Simulation summary

When monoclinic V5Se2S2 (C2/m, no. 12) is calculated with DFT-PBEsol, the mean density of states in a window of roughly ±0.2 eV centred on EF is 0.656 states/eV per atom. When tetragonal NaAlSe2 (I-42d, no. 122) is calculated with DFT (r2SCAN), the E_form is -1.23 eV per atom. When ThSi2-type yttrium disilicide (+1% biaxial strain in the (110) plane, other dimensions held) is calculated with SevenNet-l3i5 (machine-learned potential), the strain energy is 2.279 meV per atom and the ⟨σ∥⟩ (tension positive) is 1.839 GPa. We ran DFT-PBEsol on monoclinic Cd2Sn2SiO8 (C2/m, no. 12) (remark: doubtful) and found that its hole effective mass (harmonic mean over directions) is 1.468 m0. When triclinic C30H20OTe (P-1, no. 2) is calculated with HISS+SOC, the computed band gap is 2.11 eV. We ran PET-OMat-S (machine-learned potential) on ZnMoF6 (I4/mmm) and found that its volume per atom is 16.5 Å3/atom. We ran MACE-MPA-0 (machine-learned potential) on tetragonal Ba7AlBi2O2 (I4/mmm, no. 139) and found that its frequency of the lowest Γ-point optical mode (negative values denote imaginary frequencies) is 27.33 cm-1. When monoclinic TaTiNb16 (C2/m, no. 12) is calculated with rev-vdW-DF2, the mean density of states in a window of roughly ±0.4 eV centred on EF is 1.465 states/eV per atom. We ran HSE12s on Mg6Ni2Ag (P-3m1) (on the lattice of Mg6Ir2Ag) and found that its mean density of states in a window of roughly ±0.2 eV centred on EF is 0.351 states/eV per atom. When monoclinic PoSe2 (C2/m, no. 12) is calculated with rVV10 (remark: without LO-TO splitting), the highest-frequency Γ mode without LO–TO splitting is 156 cm-1. We ran DFT-PBEsol on monoclinic Fe2Pd3Ni3 (Pm, no. 6) (-1.5% biaxial strain in the (001) plane) and found that its magnetization M is 1.04 μB/atom. When NaLi3ZrSe2S2 (Cmm2) is calculated with DFT-PBEsol, the frequency of the lowest Γ-point optical mode (negative values denote imaginary frequencies) is 66.14 cm-1, the E_onset (α = 10 μm⁻¹) is 3.433 eV, the reflectance R at λ = 589 nm is 15.73 %, the refractive index at a wavelength of 589 nm is 2.315, the k (589 nm) is 0.000 and the refractive index at a wavelength of 193 nm is 1.497. When trigonal InMgTiCl6 (P312, no. 149) (on the lattice of InCdTiCl6) is calculated with PBEsol0, the largest atomic spin magnetic moment is 0.894 μ_B. We ran hybrid DFT (HSE06) on monoclinic Rb2PdSSe (Cm, no. 8) and found that its relative energy E_rel (reference: Imm2 ordering) is -0.239 meV per atom. We ran DFT-PBEsol on D019 Ni3In (+3% biaxial strain in the (0001) plane) and found that its volume per atom is 13.0 Å3/atom. When orthorhombic CrIr5 (Cmmm, no. 65) (spins parallel) is calculated with DFT (r2SCAN), the largest atomic spin magnetic moment is 2.540 μ_B. When cubic TiRuFeGe (F-43m, no. 216) is calculated with SCAN+rVV10, the E_form is -0.66 eV per atom. When Mg3HgS3Se (Amm2) is calculated with DFT-PBEsol, the hole effective mass (harmonic mean over directions) is 0.458 m0, the polycrystalline shear modulus in the Voigt-Reuss-Hill approximation is 16.45 GPa, the Young's modulus (Voigt–Reuss–Hill average) is 44.92 GPa, the ν (Hill average) is 0.365 and the longitudinal sound velocity vl (polycrystalline) is 4.482 km s⁻¹. We ran DFT (LDA) on monoclinic Sc4SiO8 (C2/m, no. 12) and found that its computed band gap is 3.37 eV. When tetragonal V5Se4 (I4/m, no. 87) is calculated with DFT-PBEsol, the mean density of states in a window of roughly ±0.2 eV centred on EF is 0.712 states/eV per atom. We ran DFT-PBEsol on monoclinic Cu3AuAg2Zn8 (Pm, no. 6) (at 2.5 GPa) (remark: doubtful: the cell's symmetry or starting geometry may have kept it from a lower structure) and found that its mean density of states in a window of roughly ±0.4 eV centred on EF is 0.224 states/eV per atom. When tetragonal ordered LaP0.5As0.5 (P4/mmm, no. 123) is calculated with DFT-PBEsol, the mean density of states in a window of roughly ±0.2 eV centred on EF is 0.110 states/eV per atom, the polycrystalline shear modulus in the Voigt-Reuss-Hill approximation is 44.38 GPa, the Young's modulus (Voigt–Reuss–Hill average) is 111.1 GPa, the elastic stiffness constant C11 is 130.6 GPa, the elastic stiffness constant C12 is 68.95 GPa and the elastic stiffness constant C13 is 24.31 GPa. When monoclinic BaSrIn4O8 (Pm, no. 6) (at 4 GPa) is calculated with DFT (r2SCAN), the length of lattice vector a is 6.290 Å, the unit cell dimension b is 4.276 Å, the unit cell dimension c is 7.875 Å, the volumetric mass density is 6.494 g/cm³, the average nearest-neighbor distance is 2.209 Å and the minimum first-shell distance around O is 2.141 Å. When Ta2VWN4 (P3m1) is calculated with PET-OMat-S (machine-learned potential), the volume per atom is 10.2 Å3/atom. When tetragonal B7NP6 (I-4m2, no. 119) is calculated with GFN1-xTB (tight binding), the hole effective mass (harmonic mean over directions) is 0.297 m0. When RbAuS2O8 (P-1) is calculated with GW (G0W0 from HSE06), the computed band gap is 5.51 eV. We ran r2SCAN+SOC on trigonal V2Re7 (P-3m1, no. 164) (-2.4% biaxial strain in the (0001) plane, other dimensions held) and found that its computed band gap is 0.00 eV. When monoclinic La2Ni2Au3 (C2/m, no. 12) is calculated with MACE-MPA-0 (machine-learned potential), the E_form is -0.57 eV per atom. We ran DFT-PBEsol on WNi2 (I4/mmm) (remark: doubtful: the cell is unstable against strain in DFT) and found that its elastic stiffness constant C11 is 291.4 GPa, its elastic stiffness constant C12 is 308.5 GPa, its elastic stiffness constant C13 is 212.3 GPa, its elastic stiffness constant C33 is 479.4 GPa and its elastic stiffness constant C44 is 118.2 GPa. We ran DFT-PBEsol on tetragonal Ba2Cu4Sn3Bi (P-4m2, no. 115) (-1% biaxial strain in the (100) plane) (remark: doubtful) and found that its mean density of states in a window of roughly ±0.2 eV centred on EF is 0.538 states/eV per atom. We ran DFT (r2SCAN) on Mg2ZrMnN4 (P2/m) and found that its hole effective mass (harmonic mean over directions) is 0.552 m0 and its largest atomic spin magnetic moment is 2.968 μ_B. We ran SOGGA on trigonal Hf6PbAs2 (P3, no. 143) (remark: doubtful: it includes the strain energy of another functional's geometry) and found that its E_form is -0.55 eV per atom.